Computed values

At the rev-vdW-DF2 level, subsurface interstitial N under the Al/Sc-terminated Al3Sc(111) surface (the most weakly bound atom of an adsorbed layer of 4.6 N atoms/nm² (4 per cell), with the others left on the surface, most stable site 2.15 to 4.3 Å deep) shows a N vib. freq. (fixed host, min. of 3 modes) of 402 cm-1, a middle of the three vibrational frequencies of N (host atoms fixed) of 415 cm-1 and a N vibrational frequency (highest of three modes, frozen lattice) of 501 cm-1.
According to rev-vdW-DF2, the transition state for diffusion of N into the Si-terminated IrSi(011) surface (axes b < a < c, 1.3 N atoms/nm², between its most stable site up to 2.15 Å deep and that 2.15 to 4.3 Å deep) (remark: a whole plane shifted sideways, so it may depend on the slab's size) has a lower frequency of the two N modes orthogonal to the reaction coordinate in a rigid host of 489 cm-1 and a higher frequency of the two N modes orthogonal to the reaction coordinate in a rigid host of 873 cm-1.
At the rev-vdW-DF2 level, subsurface nitrogen occupying an interstitial position in Al-terminated theta-CuAl2(001) (most stable subsurface site at depths of 2.15 to 5 Å, 1.4 N per nm²) shows a N vib. freq. (fixed host, min. of 3 modes) of 483 cm-1, a middle of the three vibrational frequencies of N (host atoms fixed) of 573 cm-1 and a N vibrational frequency (highest of three modes, frozen lattice) of 584 cm-1.
According to rev-vdW-DF2, the transition state of nitrogen in-diffusion at the (111) surface of molybdenum (N areal density 1.9 nm⁻², path endpoints: lowest-energy subsurface sites ≤ 2.15 Å and 2.15–4.3 Å deep) has a lower frequency of the two N modes orthogonal to the reaction coordinate in a rigid host of 582 cm-1 and a higher frequency of the two N modes orthogonal to the reaction coordinate in a rigid host of 688 cm-1.
At the r²SCAN level, a single N atom inserted into amorphous WN (most stable position in a single cell, tungsten neighbors at 1.99, 1.99, 2.07 and 2.23 Å) (remark: a learned potential made the glass) shows an ω_min of the three N vibrational modes in the frozen-host approximation of 394 cm-1, a N vibrational frequency (host atoms fixed, middle of three modes) of 594 cm-1 and a N vibrational frequency (frozen host, highest of three modes) of 715 cm-1.
According to rev-vdW-DF2, atomic nitrogen on Rh(100) (N coverage 1.7 atoms/nm², lowest-energy site) has a N vib. freq. (fixed host, min. of 3 modes) of 344 cm-1, a middle of the three vibrational frequencies of N (host atoms fixed) of 349 cm-1 and a N vibrational frequency (highest of three modes, frozen lattice) of 358 cm-1.
At the rev-vdW-DF2 level, subsurface interstitial N under the Al/Ir-terminated IrAl(110) surface (2.0 N atoms/nm², most stable site 2.15 to 4.3 Å deep) (remark: a whole plane shifted sideways, so it may depend on the slab's size) shows a N vib. freq. (fixed host, min. of 3 modes) of 414 cm-1, a middle of the three vibrational frequencies of N (host atoms fixed) of 482 cm-1 and a N vibrational frequency (highest of three modes, frozen lattice) of 786 cm-1.
According to rev-vdW-DF2, N absorbed interstitially just under the (111) surface of Ir (weakest-bound of 6 N_ads per cell (10.3 nm⁻²) taken to its lowest-energy site with depth between 2.15 and 4.3 Å, the rest remaining N_ads) has a N vib. freq. (fixed host, min. of 3 modes) of 688 cm-1, a middle of the three vibrational frequencies of N (host atoms fixed) of 698 cm-1 and a N vibrational frequency (highest of three modes, frozen lattice) of 767 cm-1.